DFT results

Si adatom defect on a suspended 1T-PtSe₂ monolayer was studied in rev-vdW-DF2 (remark: depends on the cell's size; the same atoms are lower as another defect; not checked against measurements), where its binding energy of the free neutral atom to the sheet (positive if bound) equals 3.50 eV. I_ad on free-standing ML 2H-MoTe₂ was studied in rev-vdW-DF2 (remark: not checked against measurements), where its binding energy of the free neutral atom to the sheet (positive if bound) equals 0.97 eV. Within rev-vdW-DF2, freestanding 2H-WSe₂ (monolayer, 2% biaxial tensile strain) with one adsorbed F atom (remark: not checked against measurements) is found to have a binding energy of the free neutral atom to the sheet (positive if bound) of 1.92 eV. Within rev-vdW-DF2, an adatom of Pd on free-standing monolayer 1T-PtS2 (remark: not checked against measurements) is found to have a binding energy of the free neutral atom to the sheet (positive if bound) of 2.45 eV. an adatom of Ni on the Se face of free-standing Janus 2H-MoSSe monolayer was studied in rev-vdW-DF2 (remark: not checked against measurements), where its binding energy of the free neutral atom to the sheet (positive if bound) equals 2.91 eV.